Calculated properties

Compound & Case & Functional & Remark & Si 2p core-level shift (CLS) referenced to the same atom in the defect-free cell [eV] \\
\hline
SiO2 on Si(110) & Si atom (bonded to 4 O at 1.59 to 1.63 Å; 3.4 Å from the defect's centre; 2.5 Å into the amorphous SiO2 from the interface) at interstitial H (charge -1; 0.1 Å into the Si from the interface) in a stack & HSE06 ΔSCF & atoms' shifts narrowly missed their lab check; one small model of the interface; the frozen core made Si's shifts 12% too large in test molecules & -0.76 \\